Computed values

r²SCAN+U gives SnFeBa2O6 [P4/mmm] an absolute local spin moment on Fe including SOC of 3.56 μB and a total spin moment (SOC included) of 4.00 μB per formula unit.
DFT (r2SCAN) predicts that TiNb3Fe8 [R3m] has a product of resistivity and electron mean free path along the least favourable axis of 17.0 ×10⁻¹⁶ Ω m² and a current spin polarisation P of -20 %.
r²SCAN+rVV10 predicts that Sr8NiPd2 [C2/m] has a hydrostatic bulk modulus of 15.8 GPa.
DFT (r2SCAN) predicts that Ni3Cu2Al2 [C2/m] has an unscreened plasma frequency of 5.37 eV, a r.m.s. Fermi speed of 5.17 ×10⁵ m/s, an electrical resistivity times electron MFP of 9.20 ×10⁻¹⁶ Ω m², a min. plasma freq. of 4.57 eV, a largest intraband plasma frequency of 6.00 eV and a resistivity–mean free path product along the best axis of 7.47 ×10⁻¹⁶ Ω m².
DFT (r2SCAN) predicts that AlGaZnSe4 [I-4] has a bulk modulus K of 45 GPa.
r²SCAN+rVV10 predicts that PaRbCl5 [C2/c] has a Bader partial charge averaged over Rb sites of 0.89 e, a Bader partial charge averaged over Pa sites of 2.48 e and a Bader partial charge averaged over Cl sites of -0.67 e.
DFT (r2SCAN) predicts that Mg16MnAl12 [Cm] has an average volume of magnesium atoms by Bader partitioning of 8.0 Å3, an average volume of manganese atoms by Bader partitioning of 25.8 Å3 and an average volume of aluminum atoms by Bader partitioning of 34.0 Å3.
r²SCAN+U+rVV10 predicts that MnAgK2Br6 [P21/c] has a V/N of 28.6 Å³ per atom.
r²SCAN+U gives CrAg2SrF8 [P2/m] a local magnetic moment on Ag of -0.30 μB and a local magnetic moment on Cr of 2.35 μB.
r²SCAN+rVV10 gives IrY4TeSe2 [P2/m] a N(E_F) including spin-orbit coupling of 0.50 per eV per atom.
r²SCAN+rVV10 gives 121Sb Mössbauer spectroscopy of BiUSb [P4/nmm] a Sb Mössbauer shift δ (w.r.t. InSb) of 0.57 mm/s, a quadrupolar coupling constant at the Sb nucleus of -4.71 mm/s, a V_zz at the Sb nucleus of 10.8 ×10²¹ V/m² and an asymmetry parameter of the electric field gradient at Sb of 0.67.
DFT (r2SCAN) predicts that Ni2YGe [Pnma] has a density of electronic states at ε_F of 0.44 per eV per atom.